MgZn2As2 [P-3m1] was studied in RPA@r2SCAN, where its heat of formation equals -0.45 eV atom⁻¹.

Within r²SCAN, ordered Cd0.25Zn0.75S [Amm2] is found to have a heat of formation of -0.93 eV atom⁻¹.

Within DFT-LDA, ScRuPtSn [I-4m2] is found to have a heat of formation of -0.75 eV atom⁻¹.

HfZr3Nb2N6 [P-6m2] was studied in r2SCAN+SOC, where its heat of formation equals -1.67 eV atom⁻¹.

Mg2Ga2Se3Te2 [P-3m1] was studied in r2SCAN+D3(BJ), where its heat of formation equals -0.94 eV atom⁻¹.

MgZn2Se3 [Cm] was studied in WC, where its heat of formation equals -0.82 eV atom⁻¹.

Within DFT-LDA, Ti2NbAl3 [Cmmm] is found to have a heat of formation of -0.40 eV atom⁻¹.

Pb4GeSe3Te2 [R3m] was studied in PET-OMat-S (machine-learned potential), where its heat of formation equals -0.40 eV atom⁻¹.

Within GGA-PBEsol, CsCaP [P4/nmm] is found to have a heat of formation of -0.83 eV atom⁻¹.

Cd3Mg2SSe4 [R3m] was studied in r2SCAN+rVV10+SOC, where its heat of formation equals -1.03 eV atom⁻¹.

TiAuAl [P-6m2] was studied in rSCAN, where its heat of formation equals -0.50 eV atom⁻¹.

Within GGA-PBEsol, V2Pd2C [R-3m] is found to have a heat of formation of -0.44 eV atom⁻¹.

Within MS0, Mn2As5P3 [P1] is found to have a heat of formation of -0.16 eV atom⁻¹.

AgAlSiTe4 [I-4] was studied in PBEsol+D3(BJ) (remark: doubtful: it includes the strain energy of another functional's geometry), where its heat of formation equals -0.09 eV atom⁻¹.

ScInGaAl3P6 [P3] was studied in r2SCAN+D3(BJ)-ATM, where its heat of formation equals -0.66 eV atom⁻¹.

HfCuRhIn [F-43m] was studied in r²SCAN, where its heat of formation equals -0.50 eV atom⁻¹.

Li2TlPO4 [I-42m] was studied in MACE-MPA-0 (machine-learned potential), where its heat of formation equals -2.14 eV atom⁻¹.

Ti3Ge [Cmcm] was studied in r²SCAN, where its heat of formation equals -0.47 eV atom⁻¹.

Within WC, Ca2MgPAs [Cmc21] is found to have a heat of formation of -1.14 eV atom⁻¹.

Within optB88-vdW, Cu2CdPbS2Se2 [C2] (remark: doubtful: it includes the strain energy of another functional's geometry) is found to have a heat of formation of -0.36 eV atom⁻¹.

ScTi2RuN [I4/mcm] was studied in rSCAN, where its heat of formation equals -1.08 eV atom⁻¹.

Pb3Nb2O8 [R-3m] was studied in DFT-LDA (remark: doubtful: it includes the strain energy of another functional's geometry), where its heat of formation equals -2.18 eV atom⁻¹.

Within vdW-DF-cx, PbSnO3 (lead metastannate) [C2/m] (remark: doubtful: it includes the strain energy of another functional's geometry) is found to have a heat of formation of -1.53 eV atom⁻¹.

Hg3Te2F2 [I213] was studied in MS1, where its heat of formation equals -0.73 eV atom⁻¹.

Within r2SCAN+D3(BJ), MgCdZn5S7 [R3m] is found to have a heat of formation of -1.08 eV atom⁻¹.

Within r2SCAN+SOC, FrAg3S2 [P-3m1] is found to have a heat of formation of -0.53 eV atom⁻¹.

Within PET-OMat-S (machine-learned potential), V4PdZn [P4/mmm] is found to have a heat of formation of -0.06 eV atom⁻¹.

LaPd2Si [R-3m] was studied in TM, where its heat of formation equals -0.81 eV atom⁻¹.

Nb2V2C3 [R3m] was studied in HSE (remark: doubtful: it includes the strain energy of another functional's geometry), where its heat of formation equals -0.56 eV atom⁻¹.

Within DFT-LDA, Ta3NbAs4O4 [P1] (remark: doubtful: it includes the strain energy of another functional's geometry) is found to have a heat of formation of -1.48 eV atom⁻¹.

Within PET-OMAD-S+D3(BJ) (machine-learned potential), Al2SSe2 [Cc] is found to have a heat of formation of -0.87 eV atom⁻¹.

MgCd2HgTe4 [P-42m] was studied in SCAN+rVV10, where its heat of formation equals -0.49 eV atom⁻¹.